crystal & symmetry & method & net magnetic moment [μB/atom] \\
\hline
Zr3Ta2C5 & R-3m & r²SCAN & 0.00 \\
ilmenite-type NaNbO$_3$ & - & HSE06 & 0.00 \\
TlCu$_6$S$_4$ & I4/mmm & r²SCAN & 0.00 \\
SrAc$_5$Te$_8$ & I$\bar{4}$ & r2SCAN+rVV10 & 0.00 \\